Computed values

formula & space group & functional & result \\
\hline
MgV$_2$Ga$_4$ & I4/mmm & PBE & theoretical density 6.07 g/cm^3; ΔE vs. competing phases 33 meV per atom; atomization energy per atom 3.42 eV atom⁻¹; D(E$_F$) 0.48 per eV per atom \\
Fe$_2$WO$_6$ & Pbcn & r2SCAN & formation energy from the elements -1.94 eV atom⁻¹ \\